Simulation summary

[PBEsol] Be1 Cd3 S3 Se1 in P3m1, P = 1 GPa: lowest zone-centre optic mode frequency (negative when imaginary) = 30.73 cm-1
[PBEsol] Sb1 Sc1 Te1 in P4/nmm, in the unit cell of ScSbSe: 300 K lattice-scattering resistivity in the basal plane = 9.117 uOhm cm, phonon-limited resistivity along the c axis at 300 K = 47.14 uOhm cm, λe-ph = 0.277, electron mean free path at 300 K = 13.32 nm